Calculated properties

Task: estimate the PBEsol result for the (001) surface of MgCuP (space group P4/nmm) (12.2 Å film).
Answer: electron affinity 2.8 eV

Task: estimate the LDA result for Sr3Zn6Ga3PbGe2 (space group Fmm2) (remark: doubtful: it includes the strain energy of another functional's geometry).
Answer: energy of mixing ΔE_mix (reference states: SrZn₂GaGe and SrZn₂GaPb, both in space group I4mm) -0.871 meV/atom